PET-OMat-S (machine-learned potential) predicts that W_Mo× in trigonal Al3MoN6W2 (space group P3m1, no. 156) (relative to the pure elements, supercell of 48 atoms) has a formation energy of 0.2 eV. HSE06 predicts that Au substituting for Zn in Ag2ZnSiO4 (space group Pc) (1 in 4) (remark: doubtful: a label or description may not fit the structure that was computed) has a mean distance from the doped site to its 4 nearest neighbours of 2.232 Å. r²SCAN+D3(BJ)-ATM+SOC gives perovskite GeO3Zn (space group Pnma, no. 62) a calculated widest gap near the Fermi level of 2.824 eV and a calculated gap between filled and empty levels of 2.824 eV. HSE06 predicts that As_N (site 1 of 3) in orthorhombic Mg2N4SiTi (space group Pmn2_1, no. 31) (substitution level 1/16) has a substitution energy of 4.1 eV. SCAN gives As_Si (site 9 of 9) in monoclinic ordered Ge0.4375Si0.5625 (space group Cm, no. 8) (substitution level 1/27) a calculated gap between filled and empty levels of 0.000 eV. r²SCAN+D3(BJ)+SOC predicts that As_Se in rhombohedral Cu3NbS3Se (space group R3m, no. 160) (substitution level 1/4) has a substitution energy of 1.8 eV. HSE06 gives the (100) surface of Fr2AgAuCl6 (space group I4/mmm) (7.2 Å film) an ionization energy of 7.1 eV. HSE06 gives Ba substituting for Sr (site 2 of 2) in NaSr2TlCl6 (space group R3) (1 in 8) a calculated widest gap near the Fermi level of 5.417 eV and a calculated gap between filled and empty levels of 5.417 eV. PBEsol gives the (10-10) hexagonal Cu3Ge2La surface (space group P6_3/mmc, no. 194) (10.6-Å-thick slab) a work function of 4.4 eV. optB88-vdW predicts that V_Ge× (9-fold site) in orthorhombic Ge4Hf2Ni4Ti (space group Immm, no. 71) (cell size N_atoms = 33) has a density of states within about 0.4 eV of the Fermi level of 0.469 states/eV per atom. r2SCAN predicts that V_Zn× (site 3 of 3) in tetragonal Ca2Ga3InZn4 (space group P-4m2, no. 115) (cell size N_atoms = 30) has a density of states within about 0.4 eV of the Fermi level of 0.352 states/eV per atom. r2SCAN gives Zn_Al in cubic AgAl (space group Fd-3m, no. 227) (substitution level 1/16) a density of states within about 0.4 eV of the Fermi level of 0.336 states/eV per atom. optPBE-vdW predicts that the (11-20) surface of BaAuZnIn (space group R3m) (9.1 Å film) (remark: doubtful: it includes the strain energy of another functional's geometry) has a surface energy of 0.6 J/m2. r2SCAN gives orthorhombic Ag2V3 (space group Fmmm, no. 69) a lattice constant a of 4.274 Å, a lattice constant b of 4.279 Å, a lattice constant c of 16.28 Å, a density of 8.224 g/cm³, a mean distance to the nearest neighbour of 2.625 Å and a mean distance from V to its 8 nearest neighbours of 2.597 Å. HSE06 gives As_Se in monoclinic Mg6S5Se (space group C2/m, no. 12) (substitution level 1/6) a lattice constant a of 6.406 Å, a lattice constant b of 11.18 Å, a lattice constant c of 6.419 Å, a mean distance from the doped site to its 6 nearest neighbours of 2.695 Å and a change in volume per atom of 0.207 %. PET-OMAD-S (machine-learned potential) predicts that v_Pd× in rhombohedral CPd2V2 (space group R-3m, no. 166) (relative to the pure elements, supercell of 35 atoms) has a formation energy of 2.1 eV. PBEsol gives the (110) tetragonal Co3Fe3Ni2Pt2 surface (space group P4mm, no. 99) (5.9-Å-thick slab) a calculated band gap of 0.0 eV. PBEsol gives Ba substituting for Sr in cubic perovskite SrFeO3 (space group Pm-3m) (1 in 7) a substitution energy of 0.5 eV. r2SCAN predicts that AlSb (space group F-43m) has a mean electronic relative permittivity of 10.22, a long-wavelength refractive index (mean over directions) of 3.197 and a birefringence (extraordinary less ordinary index) of 0.000. Experiment gives it an electronic permittivity of 10.24 (cubic) and a refractive index of 3.445 (at 1100 nm, 300 K, transmission and reflectance). HSE06 gives monoclinic S2SnSr (space group P2_1/m, no. 11) a calculated band gap of 0.7 eV. v2-sregTM predicts that Pd_Cu (next to 6 Co and 6 Cu) in rhombohedral Co3Cu5 (space group R-3m, no. 166) (Pd doping level: 20%) has a density of states within about 0.4 eV of the Fermi level of 0.687 states/eV per atom, a spin polarisation near the Fermi level of -53.52 %, a net spin moment of the cell of 5.487 μB and a largest spin moment on one atom of 1.829 μB. r2SCAN gives the (11-20) hexagonal AuBaGe surface (space group P-6m2, no. 187) (6.7-Å-thick slab) a surface energy of 0.7 J/m2. PBEsol gives the (11-20) trigonal Co2Cu3Ni surface (space group P3m1, no. 156) (7.4-Å-thick slab) a surface energy of 2.4 J/m2. PET-OMat-S (machine-learned potential) predicts that orthorhombic Cu2Mg3Y2 (space group Cmmm, no. 65) has a shear modulus (Hill average) of 15.72 GPa, a Young's modulus (Hill average) of 42.58 GPa, a Poisson's ratio (Hill average) of 0.354, a longitudinal speed of sound in a polycrystal of 4.177 km/s, a transverse speed of sound in a polycrystal of 1.985 km/s and an elastic Debye temperature of 235.6 K. r²SCAN-L predicts that monoclinic Ag3BaCaO6Sr (space group Cm, no. 8) (remark: doubtful: the cell and its end members may not have kept one structure) has an energy of mixing from BaSr2Ag3O6 and BaCa2Ag3O6 in the C2/m structure of 0.999 meV/atom. EV93 gives the (110) monoclinic As2BCs3 surface (space group C2/c, no. 15) (13.5-Å-thick slab) a calculated band gap of 0.7 eV. Experiment gives bulk As2BCs3 (monoclinic) a band gap of 1.8 eV (single crystal). PBEsol predicts that the (11-20) trigonal Al3As2GaP2 surface (space group P3m1, no. 156) (7.9-Å-thick slab) has an ionization energy of 5.6 eV. PBEsol predicts that the (11-20) hexagonal ordered ScSe0.5S0.5 surface (space group P6_3/mmc, no. 194) (7.3-Å-thick slab) has a surface energy of 1.2 J/m2. HSE12 gives orthorhombic Cu2GeHgS2Te2 (space group Fmm2, no. 42) (remark: doubtful: it includes the strain energy of another functional's geometry) an energy of mixing from Cu2HgGeS4 and Cu2HgGeTe4 in the I-42m structure of 47.72 meV/atom. MS0 gives V_B× in rhombohedral B2CaO6Sn (space group R-3, no. 148) (cell size N_atoms = 40) a net spin moment of the cell of 2.999 μB and a largest spin moment on one atom of 0.752 μB. r²SCAN+D3(BJ) predicts that monoclinic ordered PtSe1.4Te0.6 (space group Cm, no. 8) has a formation energy of -0.4 eV/atom. HSE06 gives Se_i× in rhombohedral As3SeTe4Y8 (space group R-3m, no. 166) (cell size N_atoms = 32) a density of states within about 0.4 eV of the Fermi level of 0.304 states/eV per atom.